Calculations on Mo(NtBu)2(NMe2)2 adsorbed on TiN(111), with a full layer of O in the places of the next N (non-dissociative adsorption, θ = 0.68 nm⁻²) with r2SCAN+rVV10 (remark: an idealized termination; a bond of the surface opens) yield a shortest N_ads–Ti_surf bond distance of 2.05 Å, a maximum change in Mo–N bond length upon adsorption of 0.172 Å and a maximum change in C–N bond length upon adsorption of 0.040 Å.